Calculated properties

compound	space group	case	method	remark	result
gas-phase reaction Al(CH3)3 + SiH3NHSiH3 → Al(N(SiH3)2)(CH3)2 + CH4	-	second reactant: a molecular model of an imide bridge; surface modeled: silicon nitride	transition-state theory with Eckart tunneling on ωB97M-V//ωB97X-D3(BJ)	not checked against measurements	log10 of the rate constant in cm³ molecule⁻¹ s⁻¹ (100 °C, high-pressure limit) -17.7; log10 of the rate constant in cm³ molecule⁻¹ s⁻¹ (200 °C, high-pressure limit) -17.2; log10 of the rate constant in cm³ molecule⁻¹ s⁻¹ (300 °C, high-pressure limit) -16.9; log10 of the rate constant in cm³ molecule⁻¹ s⁻¹ (400 °C, high-pressure limit) -16.5
amorphous HfO₂ capacitor with TiN(001) electrodes and 5.2 excess O atoms per nm²	-	N atom (bonded to 5 Ti at 2.06 to 2.10 Å; 3.0 Å from the defect's centre; 4.3 Å into the electrode from the electrode's outer plane) at an N vacancy (4.3 Å into the electrode from the electrode's outer plane) in a stack	r²SCAN ΔSCF	atoms' shifts narrowly missed their lab check; one small model of the interface; the stack has a lower, rebuilt form; includes a wider rearrangement of the stack	core-level N 1s binding energy (from the Fermi level, calibrated to one measured line) 396.65 eV; core-level N 1s binding-energy shift (relative to the mean line inside the electrode without the defect) -0.64 eV
Rh_6 on low-temperature (α) cristobalite SiO₂(101), 4.9 F·nm⁻²	-	best structure from the search, no reaction with the substrate	GGA-PBEsol	the same calculation in r2SCAN+rVV10 missed its lab check	energy per atom relative to the bulk metal 2.87 eV; binding energy per atom against free atoms (positive if bound) 3.81 eV
SiH₃Cl* → SiH₃* + Cl* on O-precovered, Si-terminated tetragonal MoSi₂(112) (12.1 O/nm²)	-	simulation cell of 1.24 nm² in the surface plane	RPBE//rev-vdW-DF2	the layer has a lower arrangement that the search missed; the surface itself rearranges; may include a further rebuilding of the surface	energy of the transition state relative to the gas-phase reactant 1.53 eV
InGaZnO₄ (amorphous, low density, 4.75 g/cm³)	-	In atom (with a share of the trapped electrons; neighbours O at 2.14, 2.19, 2.19 and 2.36 Å; nearest metal Ga at 2.74 Å; 3.66 Å from the defect) at interstitial H (charge -1; as a hydroxyl; nearest metals In at 2.7 Å, In at 2.8 Å, In at 2.8 Å, Ga at 2.8 Å and Ga at 2.9 Å)	LAK ΔSCF on r²SCAN geometries	not checked against measurements; a learned potential made the glass; it may ionize in a larger cell; metals trap two of the electrons, and in HSE06 such forms are almost never as stable as charge +1; includes a lasting rearrangement of the glass; without the cell's charged background, about 0.2 eV higher per unit of positive charge	core-level In 3d binding-energy shift (relative to its element's mean in the defect-free film) -0.48 eV
In-Ga-Zn oxide (amorphous, 2:1:1 metal atomic ratio)	-	O atom (bonded to 2 In and 1 Ga; 3.38 Å from the defect) at interstitial H (charge +1; as a hydroxyl; nearest metals In at 2.6 Å, In at 2.8 Å, In at 2.8 Å, In at 3.0 Å and Ga at 3.1 Å)	LAK on r²SCAN geometries	such values missed their lab check; a learned potential made the glass	quadrupole coupling C_Q of ¹⁷O 5.45 MHz
Co at the Cu(111)/α-quartz SiO₂(0001) coincidence interface with O-terminated SiO₂	-	one impurity atom per 0.66 nm², near-coincidence match of 4:1 surface cells, in-plane rotation 0°, misfit accommodated by straining SiO₂ 2.8% and 2.8%	RPBE	the same calculation in r2SCAN missed its lab check; an idealized interface, with no sites tried inside the SiO2; the conductor would break within itself first; the bare oxygen-rich face may have a lower form	Rice-Wang change in the work of separation per solute atom (negative if embrittling) (solute on the Cu fracture surface) -0.04 eV
Mo	Im-3m, cubic	interstitial H paired with interstitial N, supercell of 108 sites, pair distance 2.09 Å, 1 shared host neighbour, H with 4 and N with 4 neighbouring Mo	RPBE on rescaled r²SCAN geometries	not checked against measurements; the interaction reaches far, so further shells and periodic images may matter	binding energy (positive if they attract) -0.325 eV
a single Sb adatom on Si(111), with one H on each top Si atom	-	unreacted with the surface	rev-vdW-DF2	the same calculation in r2SCAN+rVV10 missed its lab check; rests on an intact structure that is metastable against reacting with the surface	binding energy against the free atom (positive if bound) 0.19 eV
bare α-Al2O3(0001)	-	Cl atom (bonded to Si, and to Al of the surface) of intact adsorbed SiCl4, coverage 0.73 per nm²	HSE06 ΔSCF on r²SCAN+rVV10 geometries	its lab check passed, but had no case like this; at best metastable, as a reacted form is lower	core-level Cl 2p3/2 binding energy (from the vacuum level of the adsorbate-free surface, calibrated to one measured line) 206.79 eV
clean TiN(100)	-	TiCl4 adsorbed on a full inhibitor layer of aniline (bound by aniline → C6H6N* + ½ H2; 4.5 per nm²), less one molecule per cell,, lateral cell area: 1.78 nm²	r²SCAN+rVV10	-	shortest distance from the molecule's Cl to the surface's Ti 2.39 Å; shortest distance from the molecule's Ti to the surface's N 2.11 Å; height of the precursor's Ti above the undisturbed layer's top heavy atom -3.4 Å; net Bader charge of the adsorbed molecule -0.61 e
an isolated pair of neutral Sn and Re atoms	-	lowest electronic state found, the interaction energy over the bare nuclei's repulsion	scalar-relativistic r²SCAN	not checked against measurements	screening function (0.9 Å apart) 0.00758; screening function (1 Å apart) 0.00532
clean RuAl(110)	-	surface Ru atom (bonded to 6 Al and 4 Ru, and to 2 Cl of the adsorbate; 0.2 Å above the adsorbate-free surface's top heavy atom) beside reacted SOCl2 (split into OS (on Al and Ru) and 2 × Cl (on Al and Ru)), adsorbate coverage of 1.00 per nm²	PBEsol ΔSCF on r²SCAN+rVV10 geometries	its lab check passed, but had no case like this; its calibration, in a metal, may not carry over; other products may be lower	core-level Ru 3d5/2 binding energy (from the Fermi level, calibrated to one measured line) 278.85 eV
gas-phase reaction InCl2(iPr-amd) → InCl2 + iPr-amd	-	iPr-amd: N,N'-diisopropylacetamidinato	ωB97M-V//PBE0-D3(BJ)	not checked against measurements	bond dissociation enthalpy at 298 K 357.0 kJ/mol; Gibbs energy of reaction at 298 K and 1 bar 298 kJ/mol; Gibbs energy of reaction at 500 K and 1 bar 255 kJ/mol; Gibbs energy of reaction at 700 K and 1 bar 211 kJ/mol
reaction SiCl⁺(g) → Si(g) + Cl⁺(g)	-	-	ωB97M-V//ωB97X-D3(BJ)	not checked against measurements	dissociation energy at 0 K 10.33 eV
bare W(110) surface	-	reaction [Cl]* + Hf(NMe2)4 → NMe2* + [Cl]Hf(NMe2)3 (Hf(NMe2)4 = tetrakis(dimethylamido)hafnium) at a full inhibitor layer of chlorotrimethylsilane (bound by SiMe3Cl → SiC3H9* + Cl*; 2.0 per nm²), lateral cell area: 1.48 nm²	optB88-vdW//r²SCAN+rVV10	not checked against measurements; from a constrained structure, not a true saddle	transition-state energy (relative to the separated reactants) 0.29 eV; activation barrier (from the adsorbed state) 1.42 eV